First-principles data

crystal & system & theory & highest Hirshfeld spin population on one ethyl ligand & unpaired spin population on chlorine from Hirshfeld analysis \\
\hline
gaseous SnEt3Cl⁺ & doublet, cation of: chlorotriethyltin & ωB97X-D3(BJ) & 0.71 & 0.04 \\